{"formula": "W(CO)6/β-Si3N4(0001) adsorption system with site densities of 6.0 per nm² for OH and 6.0 per nm² for NH", "case": "molecular adsorption, coverage 0.67 nm⁻²", "xc": "ωB97M-V//r2SCAN+rVV10", "remark": "not checked against measurements; the surface is metastable, as it has a lower form", "Ead (negative values indicate attraction to the surface) [eV]": -0.71}
{"formula": "tungsten (W)", "sg": "Im-3m", "case": "freestanding 0.9-nm-thick (110)-oriented thin film, 4 monolayers, 300 K, transport along [1-1-1], projected onto atomic spheres", "xc": "r2SCAN", "ballistic conductance projected onto layer 1 from the top, normalized to the total [%]": 32.9, "ballistic conductance projected onto layer 2 from the top, normalized to the total [%]": 17.1}
{"formula": "alpha-molybdenum disilicide", "case": "Y-for-Mo substitution", "xc": "r2SCAN", "remark": "not checked against measurements", "lowest principal elastic dipole moment (positive sign: defect expands the lattice) [eV]": 17.2, "intermediate eigenvalue of the elastic dipole tensor (positive for lattice expansion) [eV]": 17.2, "P1 (elastic dipole principal values ordered P1 ≥ P2 ≥ P3, positive for dilatation of the crystal) [eV]": 25.9}
{"formula": "NO/t-WSi2(112) (Si-terminated)", "xc": "detailed balance with unit sticking on rev-vdW-DF2", "remark": "this method missed its lab check on binding energies; the surface itself rearranges", "log₁₀ of the desorption rate coefficient in s⁻¹ at 200 °C": -10.5, "log₁₀ of the desorption rate coefficient in s⁻¹ at 300 °C": -5.7, "log₁₀ of the desorption rate coefficient in s⁻¹ at 400 °C": -2.3}
{"formula": "Ru(0001) with 1.0×10¹⁴ F/cm² on its terrace", "case": "etch step *RuF4 + *F → RuF5(g) (the Ru is an adatom, and takes F from the terrace), A = 1.01 nm² per surface cell", "xc": "rev-vdW-DF2//r2SCAN+rVV10", "remark": "not checked against measurements; other bonds change too", "reverse activation energy from the adsorbed products [eV]": 0.77}
{"formula": "amorphous InGaZnO4 of low density (5.53 g/cm³)", "case": "O atom (bonded to 1 In, 1 Ga and 1 Zn; 3.78 Å from the defect) at interstitial H (charge -1; as a hydroxyl; nearest metals Zn at 2.4 Å, Zn at 2.5 Å, Zn at 2.6 Å, In at 3.3 Å and Ga at 3.4 Å)", "xc": "r2SCAN", "remark": "such values missed their lab check; a learned potential made the glass; it may ionize in a larger cell; metals trap two of the electrons, and in HSE06 such forms are almost never as stable as charge +1; includes a lasting rearrangement of the glass", "¹⁷O C_Q [MHz]": 3.78, "ηQ": 0.70}
{"formula": "polar orthorhombic (Pca21) ZrO2 with Al on 6.25% of the cation sites and compensating vacancies on 1.56% of the O sites", "case": "(001) film at -2% biaxial strain, one quasi-random Zr30Al2O63 cell, uniform polarization reversal through the tetragonal structure", "xc": "PBEsol", "remark": "the same calculation in r2SCAN+rVV10 missed its lab check; real films switch at far lower fields", "intrinsic coercive field from max. dE/dP along the path, forward switching [MV/cm]": 10.7, "Ec,int from the path's maximum slope, backward direction [MV/cm]": 7.3}
{"formula": "tungsten carbide (WC)", "sg": "P-6m2", "case": "boron atoms randomly occupying carbon lattice sites, C-site fraction 24%, overall site fraction 11.8/100", "xc": "PBEsol", "g(EF), electronic density of states per atom at the Fermi level [states/(eV atom)]": 0.29}
{"formula": "an isolated pair of neutral O and Hf atoms", "case": "lowest electronic state found, relative to the separate atoms", "xc": "scalar-relativistic LDA", "remark": "not checked against measurements", "energy relative to the separated atoms at R = 0.2 Å [eV]": 9069.7, "energy relative to the separated atoms at R = 0.25 Å [eV]": 5528.8, "energy relative to the separated atoms at R = 0.3 Å [eV]": 3585.1, "energy relative to the separated atoms at R = 0.35 Å [eV]": 2393.1, "energy relative to the separated atoms at R = 0.4 Å [eV]": 1641.3, "energy relative to the separated atoms at R = 0.45 Å [eV]": 1159.1}
{"formula": "the aqueous cleavage of the Si-O bond of Si(OSiH3)2(OH)-OSiH3 (a cluster model of SiO2) by OH⁻", "case": "3 further explicit waters, etchant at 1 mol/L, associative path", "xc": "r2SCAN-D4/SMD//B3LYP-D4", "remark": "this method missed its lab check", "Gibbs energy of activation at 25 °C taken as the largest increase from the reactants or any preceding minimum [kJ mol⁻¹]": 68.4, "log10 of the per-bond transition state theory rate in s⁻¹ at 25 °C in 1 M etchant": 0.8}
{"formula": "O vacancy in amorphous In–Zn–O with a cation ratio In:Zn of 5:1", "case": "mean for 9 oxygen sites, each surrounded by 4 In", "xc": "HSE06", "remark": "a learned potential made the glass; not checked against measurements", "Ea,min (single vacancy hop, q = +2) [eV]": 0.63}
{"formula": "m-hafnium oxide", "case": "vacant O site neighboring a Zr-for-Hf substitution, on O bonded to 4 Hf at 2.20 Å on average, magnetization 1 μB per cell at charge +1 and 0 μB per cell at charge 0, not the lowest-energy form at charge +1", "xc": "HSE06", "(0/+) thermodynamic transition level above the valence band edge [eV]": 3.65, "(0/+) thermodynamic transition level below the conduction band edge [eV]": 2.07}